## CrB-type LaGa
DFT (r2SCAN) results
density: 6.18 g/cm³
energy above competing phases: -13 meV/atom
cohesive energy: 4.08 eV/atom
states at Fermi level: 0.65 per eV per atom

## ScHfGe2 (space group Amm2)
DFT (r2SCAN) results
density: 8.26 g/cm³
cohesive energy: 5.32 eV/atom
states at Fermi level: 0.337 per eV per atom

## CsLiMnSe2 (space group I-4m2)
r2SCAN+rVV10 results
density: 4.45 g/cm³
cohesive energy: 3.59 eV/atom

## Ir2P (space group Fm-3m)
DFT (r2SCAN) results
density: 16.16 g/cm³
energy above competing phases: -61 meV/atom
cohesive energy: 6.35 eV/atom
states at Fermi level: 0.25 per eV per atom
experimental value: density 16.163 g/cm³ (x-ray)

## V2O5 (space group C2/m)
r2SCAN+U results
density: 3.30 g/cm³
energy above competing phases: 43 meV/atom
experimental value: V2O5 (orthorhombic, Pmmn): density 3.35 g/cm³ (theoretical density)

## Ag2BiSbSe4 (space group Imma)
r2SCAN+rVV10 results
density: 7.47 g/cm³
energy above competing phases: 9 meV/atom
cohesive energy: 3.08 eV/atom

## CaFe4O6 (space group Cmcm)
r2SCAN+U results
density: 5.11 g/cm³
energy above competing phases: 22 meV/atom

## BaPaTiTaO6 (space group P4/mmm)
DFT (r2SCAN) results
density: 7.67 g/cm³
energy above competing phases: 82 meV/atom
cohesive energy: 7.05 eV/atom